{"formula": "Cs2 O5 Po2", "sg": "Amm2", "xc": "HSE06", "theoretical lowest direct bandgap [eV]": 2.14, "mass per unit volume [g/cm^3]": 6.20, "E_hull (compound itself excluded from the hull) [meV/atom]": 59}
{"formula": "Hf3 S6 Sr1", "sg": "C2/m", "case": "anion: S", "xc": "r²SCAN", "hydrolysis reaction energy ΔE for H₂S generation [eV per H₂O]": -1.83}
{"formula": "CsHgO", "sg": "I4/mmm", "xc": "HSE06", "theoretical VBM–CBM gap [eV]": 2.56}
{"formula": "Mo1 Po1 Te1", "sg": "Pnma", "xc": "r²SCAN", "remark": "without LO-TO splitting", "highest Γ-point phonon frequency [cm^-1]": 278}
{"formula": "Al1 C1 Y1", "sg": "Cmcm", "xc": "r²SCAN", "spin polarization of the current (negative for minority spin) [%]": 0.0, "smallest principal value of the plasma frequency tensor [eV]": 2.22, "free-carrier plasma frequency along the direction where it is highest [eV]": 3.35, "ρ_0λ [10⁻¹⁶ Ω m²]": 42.8, "best-axis ρλ product [10⁻¹⁶ Ω m²]": 30.0, "ρ_0λ along the worst transport axis [10⁻¹⁶ Ω m²]": 58.4}
{"formula": "C16 Zr₂Rh", "xc": "r2SCAN+rVV10", "V/N [Å³ per atom]": 19.7}
{"formula": "NiAs-type MoN", "sg": "P63/mmc", "experimental value": "MoN (phase not stated): formation enthalpy -70 kJ/mol", "xc": "r²SCAN", "formation enthalpy [eV per atom]": -0.46}
{"formula": "O1 Pb4 Se3", "sg": "P4/nmm", "xc": "r2SCAN+rVV10", "formation enthalpy [eV per atom]": -0.77}
{"formula": "MgMo2O7", "sg": "P21/c", "xc": "r²SCAN", "formation enthalpy [eV per atom]": -2.32}
{"formula": "In2 P2 Sr1", "sg": "P6₃/mmc", "xc": "r²SCAN", "electron DOS mass [m_0]": 0.11, "lightest principal electron mass [m_0]": 0.09, "electron effective mass in the heaviest direction [m_0]": 0.13, "vertical energy gap from the conduction band edge to the next band up [eV]": 0.80, "hole DOS mass [m_0]": 0.29, "m_h* along the lightest direction [m_0]": 0.08}
{"formula": "Cd1 Ga2 Hf1 N4", "sg": "R3m", "xc": "r2SCAN+rVV10", "mass per unit volume [g/cm^3]": 8.13, "cohesive energy E_c [eV per atom]": 5.01}
{"formula": "H1 K1 Si1 Sn1", "sg": "P3m1", "xc": "r²SCAN", "V/N [Å³ per atom]": 24.2}